Q: What does r2SCAN+U+rVV10 give for triclinic nickel metavanadate (remark: the magnetic order is undecided)?
A: The total magnetic moment per atom is 0.22 μB per atom.